Relaxed structures from a DFT study of ZnO (P63mc); wurtzite structure, in hydrostatic tension

They can include metastable forms, forms that only their symmetry keeps from distorting, and reference structures, such as a clean host or a free molecule. Many lattices were held, and may come from another functional.

The crystal (ZnO), relaxed in r2SCAN with its hydrostatic tensile strain held at 0.8%:
{"group": "P6_3mc", "cell": {"a": 3.265, "c": 5.26}, "sites": [["O", "2b", "1/3", "2/3", 0.3784], ["Zn", "2b", "1/3", "2/3", 0.9986]]}

The crystal (ZnO), relaxed in r2SCAN with its hydrostatic tensile strain held at 2%:
{"group": "P6_3mc", "cell": {"a": 3.303, "c": 5.328}, "sites": [["O", "2b", "1/3", "2/3", 0.3782], ["Zn", "2b", "1/3", "2/3", 0.9988]]}

The crystal (ZnO), relaxed in r2SCAN with its hydrostatic tensile strain held at 4%:
{"group": "P6_3mc", "cell": {"a": 3.367, "c": 5.435}, "sites": [["O", "2b", "1/3", "2/3", 0.3781], ["Zn", "2b", "1/3", "2/3", 0.9989]]}

The crystal (ZnO), relaxed in r2SCAN with its hydrostatic tensile strain held at 6%:
{"group": "P6_3mc", "cell": {"a": 3.432, "c": 5.536}, "sites": [["O", "2b", "1/3", "2/3", 0.3782], ["Zn", "2b", "1/3", "2/3", 0.9988]]}

The crystal (ZnO), relaxed in r2SCAN with its hydrostatic tensile strain held at 8%:
{"group": "P6_3mc", "cell": {"a": 3.496, "c": 5.646}, "sites": [["O", "2b", "1/3", "2/3", 0.378], ["Zn", "2b", "1/3", "2/3", 0.999]]}

The crystal (ZnO), relaxed in r2SCAN with its hydrostatic tensile strain held at 10%:
{"group": "P6_3mc", "cell": {"a": 3.559, "c": 5.755}, "sites": [["O", "2b", "1/3", "2/3", 0.378], ["Zn", "2b", "1/3", "2/3", 0.999]]}

The crystal (ZnO), relaxed in r2SCAN with its hydrostatic tensile strain held at 12%:
{"group": "P6_3mc", "cell": {"a": 3.624, "c": 5.858}, "sites": [["O", "2b", "1/3", "2/3", 0.3784], ["Zn", "2b", "1/3", "2/3", 0.9986]]}

The crystal (ZnO), relaxed in r2SCAN with its hydrostatic tensile strain held at 14%:
{"group": "P6_3mc", "cell": {"a": 3.685, "c": 5.976}, "sites": [["O", "2b", "1/3", "2/3", 0.3782], ["Zn", "2b", "1/3", "2/3", 0.9988]]}

The crystal (ZnO), relaxed in r2SCAN with its hydrostatic tensile strain held at 15%:
{"group": "P6_3mc", "cell": {"a": 3.715, "c": 6.033}, "sites": [["O", "2b", "1/3", "2/3", 0.3786], ["Zn", "2b", "1/3", "2/3", 0.9984]]}

The crystal (ZnO), relaxed in r2SCAN with its hydrostatic tensile strain held at 14.25%:
{"group": "P6_3mc", "cell": {"a": 3.694, "c": 5.983}, "sites": [["O", "2b", "1/3", "2/3", 0.3786], ["Zn", "2b", "1/3", "2/3", 0.9984]]}

The crystal (ZnO), relaxed in r2SCAN with its hydrostatic tensile strain held at 13%:
{"group": "P6_3mc", "cell": {"a": 3.653, "c": 5.92}, "sites": [["O", "2b", "1/3", "2/3", 0.3782], ["Zn", "2b", "1/3", "2/3", 0.9988]]}

The crystal (ZnO), relaxed in r2SCAN with its hydrostatic tensile strain held at 13.5%:
{"group": "P6_3mc", "cell": {"a": 3.671, "c": 5.942}, "sites": [["O", "2b", "1/3", "2/3", 0.3786], ["Zn", "2b", "1/3", "2/3", 0.9984]]}

The crystal (ZnO), relaxed in r2SCAN with its hydrostatic tensile strain held at 13.75%:
{"group": "P6_3mc", "cell": {"a": 3.676, "c": 5.963}, "sites": [["O", "2b", "1/3", "2/3", 0.3786], ["Zn", "2b", "1/3", "2/3", 0.9984]]}

The crystal (ZnO), relaxed in r2SCAN with its hydrostatic tensile strain held at 13.25%:
{"group": "P6_3mc", "cell": {"a": 3.663, "c": 5.929}, "sites": [["O", "2b", "1/3", "2/3", 0.3785], ["Zn", "2b", "1/3", "2/3", 0.9985]]}

The crystal (ZnO), relaxed in r2SCAN with its hydrostatic tensile strain held at 12.5%:
{"group": "P6_3mc", "cell": {"a": 3.638, "c": 5.892}, "sites": [["O", "2b", "1/3", "2/3", 0.3782], ["Zn", "2b", "1/3", "2/3", 0.9988]]}

The crystal (ZnO), relaxed in r2SCAN with its hydrostatic tensile strain held at 12.75%:
{"group": "P6_3mc", "cell": {"a": 3.647, "c": 5.901}, "sites": [["O", "2b", "1/3", "2/3", 0.3786], ["Zn", "2b", "1/3", "2/3", 0.9984]]}

The crystal (ZnO), relaxed in r2SCAN with its hydrostatic tensile strain held at 12.25%:
{"group": "P6_3mc", "cell": {"a": 3.63, "c": 5.878}, "sites": [["O", "2b", "1/3", "2/3", 0.3782], ["Zn", "2b", "1/3", "2/3", 0.9988]]}

The crystal (ZnO), relaxed in r2SCAN with its hydrostatic tensile strain held at 11%:
{"group": "P6_3mc", "cell": {"a": 3.592, "c": 5.805}, "sites": [["O", "2b", "1/3", "2/3", 0.3783], ["Zn", "2b", "1/3", "2/3", 0.9987]]}

The crystal (ZnO), relaxed in r2SCAN with its hydrostatic tensile strain held at 11.5%:
{"group": "P6_3mc", "cell": {"a": 3.606, "c": 5.838}, "sites": [["O", "2b", "1/3", "2/3", 0.3782], ["Zn", "2b", "1/3", "2/3", 0.9988]]}

The crystal (ZnO), relaxed in r2SCAN with its hydrostatic tensile strain held at 11.75%:
{"group": "P6_3mc", "cell": {"a": 3.614, "c": 5.85}, "sites": [["O", "2b", "1/3", "2/3", 0.3786], ["Zn", "2b", "1/3", "2/3", 0.9984]]}

The crystal (ZnO), relaxed in r2SCAN with its hydrostatic tensile strain held at 11.25%:
{"group": "P6_3mc", "cell": {"a": 3.598, "c": 5.824}, "sites": [["O", "2b", "1/3", "2/3", 0.3782], ["Zn", "2b", "1/3", "2/3", 0.9988]]}

The crystal (ZnO), relaxed in r2SCAN with its hydrostatic tensile strain held at 10.5%:
{"group": "P6_3mc", "cell": {"a": 3.576, "c": 5.779}, "sites": [["O", "2b", "1/3", "2/3", 0.3782], ["Zn", "2b", "1/3", "2/3", 0.9987]]}

The crystal (ZnO), relaxed in r2SCAN with its hydrostatic tensile strain held at 10.75%:
{"group": "P6_3mc", "cell": {"a": 3.583, "c": 5.796}, "sites": [["O", "2b", "1/3", "2/3", 0.3783], ["Zn", "2b", "1/3", "2/3", 0.9987]]}

The crystal (ZnO), relaxed in r2SCAN with its hydrostatic tensile strain held at 10.25%:
{"group": "P6_3mc", "cell": {"a": 3.568, "c": 5.765}, "sites": [["O", "2b", "1/3", "2/3", 0.3782], ["Zn", "2b", "1/3", "2/3", 0.9988]]}

The crystal (ZnO), relaxed in PBEsol with its hydrostatic tensile strain held at 0.8%:
{"group": "P6_3mc", "cell": {"a": 3.257, "c": 5.259}, "sites": [["O", "2b", "1/3", "2/3", 0.378], ["Zn", "2b", "1/3", "2/3", 0.999]]}

The crystal (ZnO), relaxed in PBEsol with its hydrostatic tensile strain held at 2%:
{"group": "P6_3mc", "cell": {"a": 3.295, "c": 5.323}, "sites": [["O", "2b", "1/3", "2/3", 0.3779], ["Zn", "2b", "1/3", "2/3", 0.9991]]}

The crystal (ZnO), relaxed in PBEsol with its hydrostatic tensile strain held at 4%:
{"group": "P6_3mc", "cell": {"a": 3.36, "c": 5.428}, "sites": [["O", "2b", "1/3", "2/3", 0.3779], ["Zn", "2b", "1/3", "2/3", 0.9991]]}

The crystal (ZnO), relaxed in PBEsol with its hydrostatic tensile strain held at 6%:
{"group": "P6_3mc", "cell": {"a": 3.425, "c": 5.532}, "sites": [["O", "2b", "1/3", "2/3", 0.378], ["Zn", "2b", "1/3", "2/3", 0.999]]}

The crystal (ZnO), relaxed in PBEsol with its hydrostatic tensile strain held at 8%:
{"group": "P6_3mc", "cell": {"a": 3.488, "c": 5.64}, "sites": [["O", "2b", "1/3", "2/3", 0.378], ["Zn", "2b", "1/3", "2/3", 0.999]]}

The crystal (ZnO), relaxed in PBEsol with its hydrostatic tensile strain held at 10%:
{"group": "P6_3mc", "cell": {"a": 3.552, "c": 5.747}, "sites": [["O", "2b", "1/3", "2/3", 0.3781], ["Zn", "2b", "1/3", "2/3", 0.9989]]}

The crystal (ZnO), relaxed in PBEsol with its hydrostatic tensile strain held at 12%:
{"group": "P6_3mc", "cell": {"a": 3.615, "c": 5.856}, "sites": [["O", "2b", "1/3", "2/3", 0.3782], ["Zn", "2b", "1/3", "2/3", 0.9988]]}

The crystal (ZnO), relaxed in PBEsol with its hydrostatic tensile strain held at 14%:
{"group": "P6_3mc", "cell": {"a": 3.677, "c": 5.969}, "sites": [["O", "2b", "1/3", "2/3", 0.3785], ["Zn", "2b", "1/3", "2/3", 0.9985]]}

The crystal (ZnO), relaxed in PBEsol with its hydrostatic tensile strain held at 13%:
{"group": "P6_3mc", "cell": {"a": 3.646, "c": 5.913}, "sites": [["O", "2b", "1/3", "2/3", 0.3784], ["Zn", "2b", "1/3", "2/3", 0.9986]]}

The crystal (ZnO), relaxed in PBEsol with its hydrostatic tensile strain held at 13.5%:
{"group": "P6_3mc", "cell": {"a": 3.661, "c": 5.944}, "sites": [["O", "2b", "1/3", "2/3", 0.3786], ["Zn", "2b", "1/3", "2/3", 0.9984]]}

The crystal (ZnO), relaxed in PBEsol with its hydrostatic tensile strain held at 13.25%:
{"group": "P6_3mc", "cell": {"a": 3.653, "c": 5.929}, "sites": [["O", "2b", "1/3", "2/3", 0.3785], ["Zn", "2b", "1/3", "2/3", 0.9985]]}

The crystal (ZnO), relaxed in PBEsol with its hydrostatic tensile strain held at 12.5%:
{"group": "P6_3mc", "cell": {"a": 3.63, "c": 5.885}, "sites": [["O", "2b", "1/3", "2/3", 0.3783], ["Zn", "2b", "1/3", "2/3", 0.9987]]}

The crystal (ZnO), relaxed in PBEsol with its hydrostatic tensile strain held at 12.75%:
{"group": "P6_3mc", "cell": {"a": 3.637, "c": 5.902}, "sites": [["O", "2b", "1/3", "2/3", 0.3785], ["Zn", "2b", "1/3", "2/3", 0.9985]]}

The crystal (ZnO), relaxed in PBEsol with its hydrostatic tensile strain held at 12.25%:
{"group": "P6_3mc", "cell": {"a": 3.622, "c": 5.871}, "sites": [["O", "2b", "1/3", "2/3", 0.3783], ["Zn", "2b", "1/3", "2/3", 0.9987]]}

The crystal (ZnO), relaxed in PBEsol with its hydrostatic tensile strain held at 11%:
{"group": "P6_3mc", "cell": {"a": 3.583, "c": 5.803}, "sites": [["O", "2b", "1/3", "2/3", 0.3782], ["Zn", "2b", "1/3", "2/3", 0.9988]]}

The crystal (ZnO), relaxed in PBEsol with its hydrostatic tensile strain held at 11.5%:
{"group": "P6_3mc", "cell": {"a": 3.598, "c": 5.831}, "sites": [["O", "2b", "1/3", "2/3", 0.3783], ["Zn", "2b", "1/3", "2/3", 0.9987]]}

The crystal (ZnO), relaxed in PBEsol with its hydrostatic tensile strain held at 11.75%:
{"group": "P6_3mc", "cell": {"a": 3.605, "c": 5.848}, "sites": [["O", "2b", "1/3", "2/3", 0.3785], ["Zn", "2b", "1/3", "2/3", 0.9985]]}

The crystal (ZnO), relaxed in PBEsol with its hydrostatic tensile strain held at 11.25%:
{"group": "P6_3mc", "cell": {"a": 3.591, "c": 5.817}, "sites": [["O", "2b", "1/3", "2/3", 0.3783], ["Zn", "2b", "1/3", "2/3", 0.9987]]}

The crystal (ZnO), relaxed in PBEsol with its hydrostatic tensile strain held at 10.5%:
{"group": "P6_3mc", "cell": {"a": 3.567, "c": 5.775}, "sites": [["O", "2b", "1/3", "2/3", 0.3781], ["Zn", "2b", "1/3", "2/3", 0.9989]]}

The crystal (ZnO), relaxed in PBEsol with its hydrostatic tensile strain held at 10.75%:
{"group": "P6_3mc", "cell": {"a": 3.575, "c": 5.79}, "sites": [["O", "2b", "1/3", "2/3", 0.3782], ["Zn", "2b", "1/3", "2/3", 0.9988]]}

The crystal (ZnO), relaxed in PBEsol with its hydrostatic tensile strain held at 10.25%:
{"group": "P6_3mc", "cell": {"a": 3.559, "c": 5.762}, "sites": [["O", "2b", "1/3", "2/3", 0.3781], ["Zn", "2b", "1/3", "2/3", 0.9989]]}

The crystal (ZnO), relaxed in RPBE with its hydrostatic tensile strain held at 0.8%:
{"group": "P6_3mc", "cell": {"a": 3.346, "c": 5.399}, "sites": [["O", "2b", "1/3", "2/3", 0.3781], ["Zn", "2b", "1/3", "2/3", 0.9989]]}

The crystal (ZnO), relaxed in RPBE with its hydrostatic tensile strain held at 2%:
{"group": "P6_3mc", "cell": {"a": 3.386, "c": 5.465}, "sites": [["O", "2b", "1/3", "2/3", 0.3781], ["Zn", "2b", "1/3", "2/3", 0.9989]]}

The crystal (ZnO), relaxed in RPBE with its hydrostatic tensile strain held at 4%:
{"group": "P6_3mc", "cell": {"a": 3.451, "c": 5.575}, "sites": [["O", "2b", "1/3", "2/3", 0.3781], ["Zn", "2b", "1/3", "2/3", 0.9989]]}

The crystal (ZnO), relaxed in RPBE with its hydrostatic tensile strain held at 6%:
{"group": "P6_3mc", "cell": {"a": 3.516, "c": 5.687}, "sites": [["O", "2b", "1/3", "2/3", 0.3781], ["Zn", "2b", "1/3", "2/3", 0.9989]]}

The crystal (ZnO), relaxed in RPBE with its hydrostatic tensile strain held at 8%:
{"group": "P6_3mc", "cell": {"a": 3.581, "c": 5.797}, "sites": [["O", "2b", "1/3", "2/3", 0.3782], ["Zn", "2b", "1/3", "2/3", 0.9988]]}

The crystal (ZnO), relaxed in RPBE with its hydrostatic tensile strain held at 10%:
{"group": "P6_3mc", "cell": {"a": 3.646, "c": 5.909}, "sites": [["O", "2b", "1/3", "2/3", 0.3783], ["Zn", "2b", "1/3", "2/3", 0.9987]]}

The crystal (ZnO), relaxed in RPBE with its hydrostatic tensile strain held at 11%:
{"group": "P6_3mc", "cell": {"a": 3.678, "c": 5.968}, "sites": [["O", "2b", "1/3", "2/3", 0.3785], ["Zn", "2b", "1/3", "2/3", 0.9985]]}

The crystal (ZnO), relaxed in RPBE with its hydrostatic tensile strain held at 11.25%:
{"group": "P6_3mc", "cell": {"a": 3.685, "c": 5.984}, "sites": [["O", "2b", "1/3", "2/3", 0.3786], ["Zn", "2b", "1/3", "2/3", 0.9984]]}

The crystal (ZnO), relaxed in RPBE with its hydrostatic tensile strain held at 10.5%:
{"group": "P6_3mc", "cell": {"a": 3.662, "c": 5.939}, "sites": [["O", "2b", "1/3", "2/3", 0.3784], ["Zn", "2b", "1/3", "2/3", 0.9986]]}

The crystal (ZnO), relaxed in RPBE with its hydrostatic tensile strain held at 10.75%:
{"group": "P6_3mc", "cell": {"a": 3.669, "c": 5.956}, "sites": [["O", "2b", "1/3", "2/3", 0.3786], ["Zn", "2b", "1/3", "2/3", 0.9984]]}

The crystal (ZnO), relaxed in RPBE with its hydrostatic tensile strain held at 10.25%:
{"group": "P6_3mc", "cell": {"a": 3.654, "c": 5.925}, "sites": [["O", "2b", "1/3", "2/3", 0.3784], ["Zn", "2b", "1/3", "2/3", 0.9986]]}

The crystal (ZnO), relaxed in RPBE with its hydrostatic tensile strain held at 9%:
{"group": "P6_3mc", "cell": {"a": 3.614, "c": 5.853}, "sites": [["O", "2b", "1/3", "2/3", 0.3783], ["Zn", "2b", "1/3", "2/3", 0.9987]]}

The crystal (ZnO), relaxed in RPBE with its hydrostatic tensile strain held at 9.5%:
{"group": "P6_3mc", "cell": {"a": 3.63, "c": 5.882}, "sites": [["O", "2b", "1/3", "2/3", 0.3783], ["Zn", "2b", "1/3", "2/3", 0.9987]]}

The crystal (ZnO), relaxed in RPBE with its hydrostatic tensile strain held at 9.75%:
{"group": "P6_3mc", "cell": {"a": 3.637, "c": 5.898}, "sites": [["O", "2b", "1/3", "2/3", 0.3785], ["Zn", "2b", "1/3", "2/3", 0.9985]]}

The crystal (ZnO), relaxed in RPBE with its hydrostatic tensile strain held at 9.25%:
{"group": "P6_3mc", "cell": {"a": 3.622, "c": 5.868}, "sites": [["O", "2b", "1/3", "2/3", 0.3783], ["Zn", "2b", "1/3", "2/3", 0.9987]]}

The crystal (ZnO), relaxed in RPBE with its hydrostatic tensile strain held at 8.5%:
{"group": "P6_3mc", "cell": {"a": 3.598, "c": 5.825}, "sites": [["O", "2b", "1/3", "2/3", 0.3782], ["Zn", "2b", "1/3", "2/3", 0.9988]]}

The crystal (ZnO), relaxed in RPBE with its hydrostatic tensile strain held at 8.75%:
{"group": "P6_3mc", "cell": {"a": 3.605, "c": 5.84}, "sites": [["O", "2b", "1/3", "2/3", 0.3783], ["Zn", "2b", "1/3", "2/3", 0.9987]]}

The crystal (ZnO), relaxed in RPBE with its hydrostatic tensile strain held at 8.25%:
{"group": "P6_3mc", "cell": {"a": 3.589, "c": 5.811}, "sites": [["O", "2b", "1/3", "2/3", 0.3782], ["Zn", "2b", "1/3", "2/3", 0.9988]]}
